{"compound": "dissociation step *Ru(CH2CHCHCH2)(CO)3 → *Ru(CO)3 + *CH2CHCHCH2 on the (0001) facet of Ru", "method": "optB88-vdW//rev-vdW-DF2", "remark": "the same calculation in rev-vdW-DF2 missed its lab check; a ligand is bound by another atom than usual", "activation energy from the adsorbed reactant [eV]": 0.28}
{"compound": "surface reaction Mo(CH2CHCHCH2)3_ads → Mo(CH2CHCHCH2)2(CH2CHCCH2)_ads + H_ads on Mo(110) with 11.4 × 10¹⁴ cm⁻² of preadsorbed H", "system": "1.75 nm² of surface per periodic cell", "method": "RPBE//rev-vdW-DF2", "remark": "the reactant is unbound in this method, so this means little", "activation energy from the adsorbed reactant [eV]": 0.61}
{"compound": "dissociation step *CF3C(O)CC(CF3)O → *CC(CF3)O + *CF3CO on the (100) facet of Ir", "method": "rev-vdW-DF2", "remark": "this method missed its lab check", "activation energy from the adsorbed reactant [eV]": 0.98}
{"compound": "SiCl2N(CH3)2(ads) → N(CH3)2(ads) + SiCl2(ads) on Mo/Si-terminated t-MoSi2(110)", "method": "optB88-vdW//rev-vdW-DF2", "remark": "the same calculation in rev-vdW-DF2 missed its lab check", "activation energy from the adsorbed reactant [eV]": 0.95}